First-principles data

formula & symmetry & case & functional & remark & result & observed \\
\hline
Nb4Ta3Mo2 & No. 164 & at 6 GPa & HSEsol+SOC & doubtful & density of states within about 0.2 eV of the Fermi level 0.798 states/eV per atom & - \\
ZrMnIr & Imma & - & MVS & - & density of states within about 0.2 eV of the Fermi level 0.838 states/eV per atom; largest spin moment on one atom 3.216 μB & - \\
LiCu2F6 & No. 150 & - & r2SCAN meta-GGA & - & density of states within about 0.2 eV of the Fermi level 0.247 states/eV per atom; spin polarisation near the Fermi level -100 %; largest spin moment on one atom 1.013 μB & - \\
Ti2S3 & R-3c & on the lattice of V2S3 & DFT-LDA & - & density of states within about 0.2 eV of the Fermi level 0.695 states/eV per atom & - \\
YPt2Ni & P4/mmm & - & MS2 & - & density of states within about 0.2 eV of the Fermi level 0.572 states/eV per atom; mean Fermi velocity 3.592 10⁵ m/s; spin polarisation near the Fermi level -66.49 %; largest spin moment on one atom 0.529 μB & - \\
CSi4 & No. 44 & +3% biaxial strain in the (001) plane & DFT (PBEsol) & doubtful: the k-mesh, or the interpolation on it, may be too coarse & density of states within about 0.2 eV of the Fermi level 0.048 states/eV per atom & - \\
Sn2Cd3Se3Te2 & R-3m & on the lattice of Sn2Ge3Se3Te2 & HSE06 hybrid DFT & - & density of states within about 0.2 eV of the Fermi level 0.054 states/eV per atom & - \\
NbSi & No. 65 & - & DFT (PBEsol) & - & density of states within about 0.2 eV of the Fermi level 0.518 states/eV per atom; mean Fermi velocity 7.218 10⁵ m/s & - \\
Zr8OsRu & No. 2 & +1.6% uniaxial strain along [001] & HISS & - & density of states within about 0.2 eV of the Fermi level 0.887 states/eV per atom & - \\
W2N & No. 162 & on the lattice of Cr2N & r²SCAN+rVV10 & - & density of states within about 0.2 eV of the Fermi level 0.373 states/eV per atom & - \\
Hf4Ru5Zn & P4/mmm & - & r2SCAN meta-GGA & - & density of states within about 0.2 eV of the Fermi level 0.329 states/eV per atom; shear modulus (Hill average) 104.7 GPa; Young's modulus (Hill average) 268.8 GPa; elastic constant C11 381.7 GPa; elastic constant C12 126.1 GPa; elastic constant C13 114.2 GPa & - \\
CrV2NbN4 & No. 160 & - & DFT (PBEsol) & - & density of states within about 0.2 eV of the Fermi level 0.714 states/eV per atom; spin polarisation near the Fermi level 1.04 %; largest spin moment on one atom 2.155 μB & - \\
Ba2LaCoO6 & Fm-3m & -1% biaxial strain in the (001) plane & GAM & - & density of states within about 0.2 eV of the Fermi level 0.632 states/eV per atom; spin polarisation near the Fermi level -99.04 %; largest spin moment on one atom 1.580 μB; energy relative to the unstrained cell 2.273 meV/atom; mean in-plane stress, positive in tension -2.105 GPa & - \\
ScMn2In4 & No. 139 & - & MS-B86bl & - & density of states within about 0.2 eV of the Fermi level 0.672 states/eV per atom; spin polarisation near the Fermi level -18.61 %; largest spin moment on one atom 3.664 μB & - \\
VFe2Pd6 & Fmmm & -3% uniaxial strain along [001], other dimensions held & DFT (PBEsol) & doubtful & density of states within about 0.2 eV of the Fermi level 0.769 states/eV per atom; spin polarisation near the Fermi level -44.11 %; largest spin moment on one atom 2.812 μB; energy relative to the unstrained cell 10.38 meV/atom; uniaxial stress, positive in tension -8.385 GPa & - \\
BaPtCdGa2 & No. 119 & -0.75% uniaxial strain along [110] & r2SCAN meta-GGA & - & density of states within about 0.2 eV of the Fermi level 0.618 states/eV per atom; energy relative to the unstrained cell 0.095 meV/atom; uniaxial stress, positive in tension -0.265 GPa & - \\
VPt7 & No. 225 & at 8 GPa & LAK & - & density of states within about 0.2 eV of the Fermi level 1.315 states/eV per atom; spin polarisation near the Fermi level -10.11 %; largest spin moment on one atom 0.285 μB & - \\
Ru & No. 166 & - & r2SCAN meta-GGA & - & density of states within about 0.2 eV of the Fermi level 0.842 states/eV per atom; mean Fermi velocity 5.577 10⁵ m/s & - \\
CdO & No. 221 & - & vdW-DF-cx & - & density of states within about 0.2 eV of the Fermi level 0.297 states/eV per atom; mean Fermi velocity 1.580 10⁵ m/s & - \\
C15 LaNi2 & No. 227 & - & AM05 & - & density of states within about 0.2 eV of the Fermi level 0.596 states/eV per atom & - \\
MnCuZn6 & P4/mmm & - & DFT (PBEsol) & - & density of states within about 0.2 eV of the Fermi level 0.355 states/eV per atom; spin polarisation near the Fermi level -25.97 %; largest spin moment on one atom 2.962 μB & - \\
Cu3Ir4 & No. 139 & - & OFR2 & - & density of states within about 0.2 eV of the Fermi level 0.833 states/eV per atom & - \\
NbRu5C4 & No. 123 & - & HSE06 hybrid DFT & doubtful & density of states within about 0.2 eV of the Fermi level 0.511 states/eV per atom & - \\
Pt2PdFe3 & No. 156 & - & WC & - & density of states within about 0.2 eV of the Fermi level 1.008 states/eV per atom; spin polarisation near the Fermi level -64.29 %; largest spin moment on one atom 2.993 μB & - \\
TiRh2Al5 & No. 8 & +1.6% uniaxial strain along [001] & DFT (PBEsol) & - & density of states within about 0.2 eV of the Fermi level 0.532 states/eV per atom; energy relative to the unstrained cell 1.875 meV/atom; uniaxial stress, positive in tension 2.477 GPa & - \\
Rb2AgF5 & No. 123 & - & DFT-LDA & - & density of states within about 0.2 eV of the Fermi level 0.562 states/eV per atom & - \\
HfZrTaS6 & - & 2D form, +1.2% biaxial strain in its plane & DFT-LDA & - & density of states within about 0.2 eV of the Fermi level 0.389 states/eV per atom & - \\
La3RhCd3Sn2 & P-62m & on the lattice of La3RhIn3Sn2 & DFT (PBEsol) & - & density of states within about 0.2 eV of the Fermi level 0.639 states/eV per atom & - \\
NbO & No. 221 & +1.5% uniaxial strain along [111], other dimensions held & DFT (PBEsol) & - & density of states within about 0.2 eV of the Fermi level 0.385 states/eV per atom; energy relative to the unstrained cell 3.326 meV/atom; uniaxial stress, positive in tension 6.011 GPa & - \\
ordered BaIn2.5Al1.5 & No. 115 & +1.5% biaxial strain in the (001) plane, other dimensions held & r2SCAN meta-GGA & doubtful & density of states within about 0.2 eV of the Fermi level 0.309 states/eV per atom & - \\
MnGaGe & No. 129 & +1% biaxial strain in the (001) plane & DFT (PBEsol) & - & density of states within about 0.2 eV of the Fermi level 0.663 states/eV per atom; spin polarisation near the Fermi level -58.97 %; largest spin moment on one atom 1.702 μB; energy relative to the unstrained cell 2.425 meV/atom; mean in-plane stress, positive in tension 2.562 GPa & unstrained MnGaGe (Cu2Sb type, P4/nmm): ordered moment 1.66 μB (for Mn, M(I) site) \\
Ag8Ni & No. 139 & +3% biaxial strain in the (001) plane, other dimensions held & MVS & doubtful & density of states within about 0.2 eV of the Fermi level 0.336 states/eV per atom & - \\